Simulation summary

Crystal	Space group	System	Functional	Remark	Result
nitrogen substituting for oxygen in amorphous indium gallium zinc oxide (In:Ga:Zn = 1:1:2)	-	charge 0, with N bonded to Zn at 1.89 Å, Zn at 1.95 Å, In at 2.12 Å	r2SCAN meta-GGA	a learned potential made the glass	q$_{Bader}$ of that N -1.11 e
amorphous In-Ga-Zn-O (In:Ga:Zn = 1:2:1)	-	O atom (bonded to 2 Ga and 1 Zn; 3.39 Å from the defect) at an O vacancy (charge +2; the missing O was bonded to 3 Ga; nearest metals Ga at 2.5 Å, Ga at 2.7 Å, Ga at 3.3 Å, Zn at 3.3 Å and Zn at 3.4 Å)	HSE06 on r2SCAN geometries	such values missed their lab check; a learned potential made the glass; includes a lasting rearrangement of the glass	NQCC C_Q for ¹⁷O 4.86 MHz
bond scission of adsorbed CHCC(C)CHCHC that gives CCHCHC(C)CC* and H* on iridium (211)	-	-	harmonic transition-state theory on r2SCAN+rVV10//rev-vdW-DF2	the same calculation in rev-vdW-DF2 missed its lab check on barriers	log10 of the rate constant of the forward reaction in s⁻¹ at 200 °C 5.6; log10 of the rate constant of the forward reaction in s⁻¹ at 300 °C 7.0; log10 of the rate constant of the forward reaction in s⁻¹ at 400 °C 8.0; log10(k$_{rev}$/s⁻¹) at 300 °C, per site at unit coverages 5.1
gas-phase dissociation MnCp(NH2) → Mn(NH2) + Cp	-	-	B2GP-PLYP-D3(BJ)//ωB97X-D3(BJ)	not checked against measurements; a ground state's spin is unsure	BDE(0 K) 3.43 eV
Th at the coincidence interface of Ir(111) with Al-terminated α-Al2O3(0001)	-	one solute atom per 0.77 nm², matched at 3:1 surface cells, rotated by 30°, Al2O3 strained by -1.1% and -1.1%	r2SCAN meta-GGA	not checked against measurements; an idealized interface, with no sites tried inside the Al2O3; the cell's two interfaces act on each other across the thin layer	ΔE$_{seg}$ (free surface) for a solute moving from a bulk Ir substitutional site onto the Ir fracture surface, negative if bound -4.43 eV
Ru(0001) (clean surface)	-	reaction Ru(PhEt)(Et-chd) → Ru(PhEt)* + Et-chd* (Ru(PhEt)(Et-chd) = (1-ethyl-1,4-cyclohexadiene)(ethylbenzene)ruthenium) at a full inhibitor layer of pyridine (bound by pyridine → pyridine*; 2.5 per nm²), less one molecule per cell,, 1.57 nm² cell, gas at 10 Pa	transition-state theory on r2SCAN+rVV10	not checked against measurements; from a constrained structure, not a true saddle; the top may be a constrained point on the way into the layer; with estimated vibrations	Arrhenius activation energy of the reaction from the adsorbed state at 250 °C 0.65 eV; log10(A / s⁻¹) for the reaction from the adsorbed state at 250 °C 13.1; log10 k$_{fwd}$ (k$_{fwd}$ in s⁻¹, adsorbed reactant) at 250 °C 6.8; log10(k_−1/s⁻¹) for the reverse step at 250 °C -1.5; log10 of the reaction probability at 250 °C 0.0
amorphous In-Ga-Zn oxide (In:Ga:Zn = 1:3:6)	-	Zn atom (bonded to 4 O; 3.76 Å from the defect) at an O vacancy holding one H (charge +1; as H on metal; the missing O was bonded to 1 In, 1 Ga and 2 Zn; nearest metals Ga at 1.9 Å, Zn at 2.0 Å, Zn at 2.4 Å, In at 2.8 Å and Zn at 3.6 Å)	HSE06 on r2SCAN geometries	such values missed their lab check; a learned potential made the glass	electric quadrupole interaction constant C_Q(⁶⁷Zn) 18.4 MHz
Ca + Bi system (two neutral atoms in free space)	-	lowest electronic state found, relative to the separate atoms	scalar-relativistic CCSD(T)	not checked against measurements; lacks spin-orbit coupling, which matters here; less sure, as one determinant describes the pair poorly	interatomic potential at 2.4 Å 0.906 eV; interatomic potential at 2.6 Å 0.006 eV
cubic BAs	-	Mo-for-B substitution (MoB), charge -1	HSE06 (partly with r2SCAN force constants) + T-matrix	not checked against measurements; from a small supercell, whose images affect the defect strongly	ν$_{res}$ for phonon scattering 3.0 THz
CHCHCH* → C$_2$H$_2$* + CH* reaction on silicon-terminated PtSi(011) (axes b < a < c)	-	-	harmonic transition-state theory on optB88-vdW//rev-vdW-DF2	the same calculation in rev-vdW-DF2 missed its lab check on barriers; the surface itself rearranges	log10 of the rate constant of the forward reaction in s⁻¹ at 200 °C -11.9; log10 of the rate constant of the forward reaction in s⁻¹ at 300 °C -7.5; log10 of the rate constant of the forward reaction in s⁻¹ at 400 °C -4.4; log10(k$_{rev}$/s⁻¹) at 300 °C, per site at unit coverages 3.0
monoclinic HfO$_2$	P2$_1$/c	Ru-for-Hf substitution (RuHf), net spin 2 μB at charge +2 and 3 μB at charge +1	r2SCAN meta-GGA	a lower electronic state was found; such values missed their lab check	effective phonon energy at charge +2, +2/+1 configuration coordinate 29 meV; lattice relaxation energy in charge state +1, starting from the relaxed structure of charge state +2 1.25 eV; mean number of phonons emitted (Huang–Rhys factor) on relaxing in charge state +1 from the charge +2 geometry 46; effective phonon energy at charge +1, +2/+1 configuration coordinate 23 meV; PL FWHM (0 K, electron capture, initial charge +2) 0.53 eV
CH$_2$CHCH* → C$_2$H$_2$* + CH$_2$* on Si-terminated RhSi(011) (MnP type, lattice parameters b < a < c)	-	-	r2SCAN+rVV10//rev-vdW-DF2	the same calculation in rev-vdW-DF2 missed its lab check	barrier height from the adsorbed reactant to the transition state 1.77 eV
Pca2_1 HfO$_2$:(Gd,Sc) with 3.12% Gd and 3.12% Sc on the cation sublattice and 1.56% charge-compensating V_O on the O sublattice	-	stress-free, one quasi-random Hf30GdScO63 cell, uniform polarization reversal with the polar and spacer layers swapping roles	DFT (PBEsol)	the same calculation in r2SCAN+rVV10 missed its lab check; another path to the same state is lower; real films switch at far lower fields	forward intrinsic coercive field (maximum-slope estimate from the switching path) 17.1 MV/cm; E$_c$,int from the path's maximum slope, backward direction 13.7 MV/cm
bare Si(100) in the p(2×2) buckled-dimer reconstruction	-	Si atom (bonded to 3 Cl and Si) of intact adsorbed Si2Cl6, coverage 0.85 per nm²	r2SCAN on r2SCAN+rVV10 geometries	at best metastable, as a reacted form is lower	Bader atomic charge q(Si) in the electronic ground state 1.64 e
the reaction Ti(N(CH3)2)2(C2H5)Cl* → Ti(N(CH3)2)2Cl* + C2H5* on Al-terminated γ-TiAl(110)	-	-	harmonic transition-state theory on rev-vdW-DF2	this method missed its lab check on barriers	log10 of the rate constant of the forward reaction in s⁻¹ at 200 °C 7.6; log10 of the rate constant of the forward reaction in s⁻¹ at 300 °C 8.7; log10 of the rate constant of the forward reaction in s⁻¹ at 400 °C 9.4; log10(k$_{rev}$/s⁻¹) at 300 °C, per site at unit coverages 5.3
Mo(110) (clean surface)	-	reaction [O]* + MoCp2H2 → H* + [O]MoH(C5H5)2 (MoCp2H2 = bis(cyclopentadienyl)dihydridomolybdenum) at a full inhibitor layer of acetic acid (bound by AcOH → C2H3O* + O* + ½ H2; 3.9 per nm²), less one molecule per cell,, 1.54 nm² cell, gas at 10 Pa	transition-state theory on rev-vdW-DF2//r2SCAN+rVV10	not checked against measurements; a spectator ligand has slipped on or left its metal; from a constrained structure, not a true saddle; with estimated vibrations	log10 k$_{fwd}$ (k$_{fwd}$ in s⁻¹, adsorbed reactant) at 250 °C 9.7
a free-standing (111) film of 8 cation layers cut from monoclinic (P21/c) ZrO2	-	with 4 × (O replaced by 2 F) on each face per 49 Å² cell	one-shot HSE06 on r2SCAN+rVV10 orbitals and geometries	not checked against measurements; the k-mesh can miss a band edge	EA (bulk band edge, mean of both faces) 5.21 eV
Cu(111) (clean surface)	-	reaction Hf(OtBu)4 → C16H35HfO4* + H* (by C-H scission; Hf(OtBu)4 = tetrakis(tert-butoxo)hafnium) at a full inhibitor layer of butylphosphonic acid (bound by BuPO3H2 → PC4H10O3* + ½ H2; 5.4 per nm²), 1.48 nm² cell, gas at 10 Pa	transition-state theory on rev-vdW-DF2//r2SCAN+rVV10	not checked against measurements; a surface atom is drawn up, over an unknown barrier; from a constrained structure, not a true saddle; the final products' energy is unknown; with estimated vibrations	common logarithm of the net per-site reaction rate in s⁻¹ at 150 °C, competition from other reactions ignored -36.9; common logarithm of the net per-site reaction rate in s⁻¹ at 250 °C, competition from other reactions ignored -30.9; common logarithm of the net per-site reaction rate in s⁻¹ at 350 °C, competition from other reactions ignored -26.8
monoclinic (P21/c) Hf0.5Zr0.5O2 with Gd on 12.5% of the cation sites, Ge on 6.25% of the cation sites and compensating vacancies on 3.12% of the O sites	-	stress-free, one quasi-random Hf13Zr13Gd4Ge2O62 cell	r2SCAN+rVV10	-	effective number of nearest neighbors of Ge 5.3; average bond length l$_{av}$ of Ge 1.892 Å; effective number of nearest neighbors of O 3.2; average bond length l$_{av}$ of O 2.113 Å
gaseous WCp(CO)2⁻	-	triplet, anion of: dicarbonyl(cyclopentadienyl)tungsten	r2SCAN-D4//ωB97X-D3(BJ)	a ground state's spin is unsure	electronic energy difference (singlet minus triplet) 0.07 eV
In-Ga-O in the amorphous phase (In:Ga at. ratio 3:1)	-	In atom (bonded to 5 O at 2.09 to 2.32 Å), defect-free, quenched sample 4	r2SCAN meta-GGA	such values missed their lab check, which had only other elements; a learned potential made the glass	¹¹⁵In quadrupolar coupling constant C_Q -131 MHz; η$_Q$ 0.36
nitrogen substituting for oxygen in amorphous indium gallium zinc oxide (In:Ga:Zn = 3:1:2)	-	at an O site originally bonded to Ga at 1.85 Å, Zn at 2.02 Å, Zn at 2.05 Å, In at 2.11 Å	HSE06 (relaxed in HSE06)	a learned potential made the glass; not checked against measurements, and a related check on crystals missed; one site in one model; includes a lasting rearrangement of the glass	effective correlation energy U_eff -0.62 eV
a-InGaZnO$_4$	-	O atom (of a hydroxyl; neighbours Zn at 2.00 Å (which has 5 O), Zn at 2.07 Å (4 O), In at 2.16 Å (6 O); H at 0.994 Å; 0.99 Å from the defect) at interstitial H (charge +1; as a hydroxyl; nearest metals Zn at 2.3 Å, Zn at 2.4 Å, Zn at 2.5 Å, In at 2.5 Å and In at 2.7 Å)	HSE06 on r2SCAN geometries	such values missed their lab check; a learned potential made the glass	NQCC C_Q for ¹⁷O -4.00 MHz; η$_Q$ 0.22
the reaction 2 Ni(iPr-dad)2(g) + 1/2 Si2Cl6(g) → Ni2Si(s) + 4 CH3CHCH2(g) + 4 CH3CN(g) + 4 C2H2(g) + 4 HCN(g) + 13/2 H2(g) + 3 HCl(g)	-	iPr-dad: 1,4-diisopropyl-1,4-diazabutadiene	RPBE//rev-vdW-DF2	this method missed its lab check, putting depositions too far uphill	electronic contribution to the reaction energy 18.50 eV; Gibbs free energy of reaction at 200 °C and 1 bar partial pressure of each gas -2.02 eV; Gibbs free energy of reaction at 300 °C and 1 bar partial pressure of each gas -5.66 eV; Gibbs free energy of reaction at 400 °C and 1 bar partial pressure of each gas -9.30 eV